Simulation summary

crystal & symmetry & case & method & remark & result \\
\hline
rhombohedral KO2Rh & No. 166 & substitutional nitrogen on the oxygen site, doped with 25% nitrogen & r2SCAN meta-GGA & - & net spin moment of the cell 1 μB; largest spin moment on one atom 0.460 μB \\
Hf2Pt2S3Se5 & - & As substituting for S (site 1 of 3) in a sheet, 1 in 9 & r²SCAN+D3(BJ)-ATM & - & net spin moment of the cell 1 μB; largest spin moment on one atom 0.380 μB \\
SrB4O7 & Pmn21 & H substituting for O (site 3 of 4), 1 in 28 & r2SCAN meta-GGA & doubtful: the cell isn't fully relaxed & net spin moment of the cell 1 μB; largest spin moment on one atom 0.192 μB \\
cubic AuCo4Ti & No. 216 & substitutional vanadium on the titanium site, substitution level 1/4 & r2SCAN meta-GGA & doubtful: two programs disagree under PBEsol & net spin moment of the cell 22.02 μB \\
K4CdCl6 & R-3c & neutral Li interstitial, 44-atom cell & TM & doubtful: the moment doesn't fit the electron count, so bands are partly filled on this k-mesh & net spin moment of the cell 0.750 μB; largest spin moment on one atom 0.122 μB \\
rhombohedral Sr3Bi2 (tristrontium dibismuthide) & No. 167 & substitutional selenium on the bismuth site, substitution level 1/12 & HSE06 hybrid DFT & doubtful & net spin moment of the cell 0.500 μB; largest spin moment on one atom 0.013 μB \\
Mg2Si & Fm-3m & Mo substituting for Mg, 1 in 16 & GAM & doubtful: the moment doesn't fit the electron count, so bands are partly filled on this k-mesh & net spin moment of the cell 2.518 μB; largest spin moment on one atom 1.490 μB \\
hexagonal ordered VCl1.5Br1.5 & No. 189 & substitutional titanium on the vanadium site, doped with 16.7% titanium & N12-SX & - & net spin moment of the cell 11 μB; largest spin moment on one atom 1.966 μB \\
orthorhombic ordered K0.5Na0.5C & No. 62 & substitutional strontium on the potassium site, substitution level 1/8 & GGA-PBEsol & - & net spin moment of the cell 0.995 μB; largest spin moment on one atom 0.098 μB \\
stannite-type Cu2HgSe4Sn & - & substitutional ruthenium on the tin site, substitution level 1/5 & GGA-PBEsol & doubtful & net spin moment of the cell 0.221 μB; largest spin moment on one atom 0.060 μB \\
Na2TiF6 & P-31m & neutral Na vacancy, 27-atom cell & PBEsol+SOC & - & net spin moment of the cell 0.999 μB; largest spin moment on one atom 0.150 μB; largest orbital moment on one atom, in size 0.002 μB \\
orthorhombic Ca2CoCuN2 & No. 47 & neutral cobalt vacancy, 24-atom supercell & r2SCAN meta-GGA & - & net spin moment of the cell 2.973 μB; largest spin moment on one atom 2.109 μB \\
Ba2BiTaO6 & R-3 & W substituting for Ta, 1 in 4 & DFT-LDA & - & net spin moment of the cell 1 μB; largest spin moment on one atom 0.553 μB \\
orthorhombic InMg2N4Sb & No. 31 & substitutional gold on the magnesium site, substitution level 1/8 & PBEsol+D3 & - & net spin moment of the cell 0.999 μB; largest spin moment on one atom 0.277 μB \\
rhombohedral Cl6HgK2Pb & No. 146 & substitutional strontium on the potassium site (site 2 of 2), substitution level 1/6 & r²SCAN+rVV10 & - & net spin moment of the cell 1 μB; largest spin moment on one atom 0.412 μB \\
Na2TaVSe4 & P-6m2 & Te substituting for Se (3-fold site), 1 in 16 & GGA-PBEsol & - & net spin moment of the cell 0.000 μB; largest spin moment on one atom 0.381 μB \\
rhombohedral Ca2LaO6Ru & No. 148 & substitutional rhenium on the ruthenium site, substitution level 1/4 & WC & doubtful & net spin moment of the cell 7 μB; largest spin moment on one atom 1.695 μB \\
rhombohedral Al4As4CdSe & No. 160 & substitutional germanium on the arsenic site (site 1 of 4), substitution level 1/16 & GGA-PBEsol & doubtful: the moment doesn't fit the electron count, so bands are partly filled on this k-mesh & net spin moment of the cell 0.556 μB; largest spin moment on one atom 0.122 μB \\
tetragonal AgAl2LiSe4 & No. 82 & substitutional tin on the aluminum site (site 2 of 2), substitution level 1/8 & DFT-LDA & doubtful & net spin moment of the cell 0.000 μB; largest spin moment on one atom 0.000 μB \\
monoclinic ordered In0.125Al0.875N & No. 8 & neutral aluminum vacancy (site 4 of 5), 32-atom supercell & GGA-PBEsol & doubtful: the moment doesn't fit the electron count, so bands are partly filled on this k-mesh & net spin moment of the cell 1.875 μB; largest spin moment on one atom 0.453 μB \\
monoclinic ordered Ga1.5Al0.5Se0.5Te2.5 & No. 8 & substitutional antimony on the selenium site, substitution level 1/5 & DFT-LDA & - & net spin moment of the cell 0.980 μB; largest spin moment on one atom 0.560 μB \\
cubic CaPd3S4 & No. 223 & neutral calcium vacancy, 32-atom supercell & r2SCAN meta-GGA & doubtful: the moment doesn't fit the electron count, so bands are partly filled on this k-mesh & net spin moment of the cell 1.335 μB; largest spin moment on one atom 0.076 μB \\
Ba2GeSe4 & P21/m & Fe substituting for Ge, 1 in 4 & DFT-LDA & - & net spin moment of the cell 4 μB; largest spin moment on one atom 2.879 μB \\
NaSr4B3N6 & Im-3m & neutral Sr vacancy, 28-atom cell & GGA-PBEsol & doubtful: the moment doesn't fit the electron count, so bands are partly filled on this k-mesh & net spin moment of the cell 1.777 μB; largest spin moment on one atom 0.092 μB \\